| crystal | space group | case | theory | remark | result |
|---|---|---|---|---|---|
| GeSe2 (amorphous) | - | one CH4 molecule, single-cell bottleneck, center-to-nearest-atom distance 1.84 Å in the pristine glass, closest approach 2.52 Å between H and Se, evaluated at the transition state | r²SCAN+rVV10 | a learned potential made the glass; the gas only turns or shifts at the saddle; the barrier is only a lower bound for its path; a lower path may be missing | 7th highest harmonic frequency from the guest-only partial Hessian 1320 cm-1; 8th highest harmonic frequency from the guest-only partial Hessian 1300 cm-1; 9th highest harmonic frequency from the guest-only partial Hessian 1290 cm-1; 10th highest harmonic frequency from the guest-only partial Hessian 440 cm-1; 11th highest harmonic frequency from the guest-only partial Hessian 300 cm-1; 12th highest harmonic frequency from the guest-only partial Hessian 280 cm-1 |
| S-doped In2O3 (Ia-3, 4.8×10²⁰ cm⁻³, 1.04% of O sites substituted) | - | without spin-orbit coupling, periodic arrangement of neutral dopant atoms, undoped bulk r2SCAN cell dimensions | r2SCAN | not checked against measurements | number of free carriers per dopant atom in the host bands 0.00 |
| adsorbed CH3OH on Mo(110) with preadsorbed I at 6.2 atoms/nm² | - | A = 1.12 nm² | rev-vdW-DF2 | - | shortest O–Mo bond length between adsorbate and surface 2.27 Å; longest C–H bond in the adsorbed species 1.10 Å; intra-adsorbate C–O bond length 1.44 Å; intra-adsorbate O–H bond length 0.99 Å |
| a-InGaO (In:Ga = 2:1) | - | O atom (bonded to 3 In and 1 Ga; 3.79 Å from the defect) (the lower in shift of 2 such) at interstitial H (charge +1; as a hydroxyl; nearest metals In at 2.5 Å, In at 2.6 Å, In at 2.8 Å, Ga at 2.8 Å and In at 3.1 Å) | r2SCAN | not checked against measurements; a learned potential made the glass; without the cell's charged background, about 0.2 eV higher per unit of positive charge; with the core hole its sign may differ | initial-state O 1s core-level binding energy shift relative to the O average in the defect-free film -0.63 eV; initial-state contribution to the O 1s binding energy shift, referenced to the same atom with no defect present 0.11 eV |
| Co(CO)4(ads) → Co(CO)3(ads) + CO(ads) on the Si-terminated (111) surface of CoSi2 at a CO precoverage of 3.6 nm⁻² | - | A = 1.12 nm² | harmonic transition-state theory on r²SCAN+rVV10//rev-vdW-DF2 | the same calculation in rev-vdW-DF2 missed its lab check on clean surfaces' barriers; the barrier may be far too high, as the top wasn't joined to the reactant; no saddle, as the path falls straight to the products; may be too fast, as any rise to the separated fragments isn't counted | log10 of the rate constant of the forward reaction in s⁻¹ at 200 °C 7.2; log10 of the rate constant of the forward reaction in s⁻¹ at 300 °C 8.3; log10 of the rate constant of the forward reaction in s⁻¹ at 400 °C 9.0 |
| B-Nb2O5 | C2/c | vanadium (V, which isn't a vacancy) on Nb's site | G₀W₀@r²SCAN + r²SCAN relaxation energies | less sure for a partly filled d or f shell; the host's gap is unsure; not converged with the cell's size; not checked against measurements | acceptor level (0/−1) above E_v 2.79 eV |
| baddeleyite (ZrO2) | - | arsenic atom occupying an oxygen lattice site, O site with CN = 3, charge q = +5, As off-site after optimization, akin to a close interstitial–vacancy pair, carrier scattering excluded, defect conc. 1E20/cm³, directional avg. | r²SCAN + T-matrix and Boltzmann transport | this method missed its lab check on dopants that give free carriers; the defect's scattering is probably a little low; the host's anharmonic force constants fit less well than usual | relative reduction in κ_ph (300 K) 34 %; increase in inverse thermal conductivity at room temperature 49 m K/kW |
| Ga on As's site near the interface of Al2O3 on As-terminated GaAs(001) | - | 9.4 Å into the GaAs from interface 2, the lower As-terminated (001) face of GaAs against Al2O3, at a site bonded to 4 Ga | HSE06 | one site in one model | net spin moment, q = -1 1 μ_B; nearest-neighbor distance of the Ga atom, to Ga, charge state -1 2.385 Å; IAO partial charge on Ga (charge state -1) -0.28 e; Hirshfeld spin on the main spin-bearing atom, Ga, q = -1 0.22 μ_B |
| [Pb(SO4)(OH)(H2O)]− in water | - | distorted trigonal pyramidal, singlet, ligand bound by 1 sulfuryl O; ligand, in any protonation state: sulfate | B3LYP-D4/C-PCM with no outer waters | - | Pb–sulfuryl O bond length 2.388 Å; length of the Pb–O(H) bond 2.214 Å; length of the Pb–O(aqua) bond 2.531 Å |
| fluorine-terminated α-phase Al2O3(0001), terminal F 5.1 nm⁻², bridging F 5.1 nm⁻² | - | etch step *AlF + *O + HF(g) → *AlF-F + *O-H (HF splitting its H-F bond), at a site with one Al that starts bonded to O at 1.78, O at 1.80, O at 1.88, O at 1.92, O at 1.97 and F at 1.89 Å, 1.37 nm² cell | RPBE//r²SCAN+rVV10 | not checked against measurements; an adsorbed atom ends beneath the surface; other bonds change too | net energy change from non-interacting reactants to product at the preferred site among those tested 1.26 eV |
| silicon (100)-(2×1) with a single chlorine on each dimer atom | - | etch step (*Si)2(*SiCl)SnCl + Cl(g) → Sn-Cl-Si, with the radical bridging the two atoms whose bond has parted (Cl• breaking the Sn-Si back bond, from the Sn side; Sn in place of the reacting Si atom), cell area 1.18 nm² | r²SCAN+rVV10 | without the halogen atom's spin-orbit coupling | ΔZPE of adsorption before reaction 0.01 eV |
| α-cristobalite SiO2(101) with 4.9 F per nm² | - | Ta atom (bonded to 5 Cl, and to F of the surface) of intact adsorbed TaCl5, coverage 0.61 per nm² | r²SCAN+rVV10 | - | minimum Ta–Cl bond length 2.23 Å; largest bond length d(Ta–Cl) 2.34 Å; distance from adsorbate Ta to the bonded surface F atom 2.50 Å; vertical distance above the highest heavy atom of the adsorbate-free surface 1.9 Å |